First-principles data

(101) Cd₂GeAs₄ surface in Pnma, outermost layer 2 Cd, subsurface As, from the bulk band edges by hybrid DFT (HSE06) → E_vac − E_CBM 3.9 eV
(10-1) Sr₃Al₂Bi₄ surface in C2/c, outermost layer AlBi, subsurface Sr, from the bulk band edges by r2SCAN+rVV10 → E_vac − E_CBM 3.1 eV